DFT results

* GeTiO<sub>3</sub> (P4mm), at 4 GPa: HSEsol theoretical smallest direct gap 3.982 eV, hole mass (harmonic mean over directions) 0.568 m_e
* VRe (Imma): DFT-HSE06 density of states within about 0.2 eV of the Fermi level 0.363 states/eV per atom, mean Fermi velocity 6.820 10⁵ m/s
* SnSiP2 (I-42d): DFT-PBEsol volume 20.6 Å³/atom
* NbRu<sub>4</sub>Al<sub>3</sub> (Cmmm): DFT-r2SCAN volume 13.9 Å³/atom
* CaIn<sub>2</sub>Sb (P4/mmm), at 3 GPa: mBEEF density of states within about 0.2 eV of the Fermi level 0.434 states/eV per atom
* Co2BiSbO6 (R-3): DFT-PBEsol reflectance at 589 nm 21.00 %, refractive index at 589 nm 2.494, extinction coefficient at 589 nm 0.647, refractive index at 193 nm 1.631, extinction coefficient at 193 nm 1.430
* C4H10F4GeS2 (P21/c), at 1.5 GPa: HISS theoretical band gap 6.59 eV
* Ba<sub>2</sub>AuCuP<sub>2</sub> (P-6m2), at 6 GPa: SevenNet-l3i5 (machine-learned potential) volume 23.2 Å³/atom